Computed values

According to one-shot HSE06 on r2SCAN+rVV10 orbitals and geometries, an unsupported 5-cation-layer Hf0.5Zr0.5O2 (101) slab cleaved from the tetragonal P42/nmc phase (Miller indices w.r.t. a = 3.6, b = 3.6, c = 5.2 Å, alternating Hf/Zr planes, 1×(3O→2N) per face, 45 Å² cell) (remark: not checked against measurements; the bare film is only metastable; it may have no barrier to the lower form; only metastable) has an energy change from the bare film (per 3 O replaced by 2 N, taking up NH3 and giving off H2O, negative if favorable) of 4.468 eV and a change in ionisation energy from the bare film (from the bulk band edge, mean of both faces) of -0.36 eV.

According to r2SCAN+rVV10, a freestanding (101)-oriented HfO2 thin film 8 cation layers thick, cut from the ferroelectric orthorhombic Pca2_1 phase (3 adsorbed H2O per face in a 36 Å² cell, negative face given 1 H⁺ taken from the positive face, polar direction c) (remark: not checked against measurements; the bare film is only metastable) has an energy change from the bare film (per cell, taking up H2O, negative if favorable) of -11.120 eV.

At the PBEsol on r2SCAN+rVV10 geometries level, a free-standing (101) film of 8 cation layers cut from polar orthorhombic (Pca21) ZrO2 (polar axis c, with 3 NH3 taken up on each face per 37 Å² cell) (remark: not checked against measurements; includes the effect of the field from its faces' net charge; the bare film is only metastable; it may have no barrier to the lower form; only metastable) shows an energy change from the bare film (per NH3 taken up, negative if favorable) of -0.991 eV.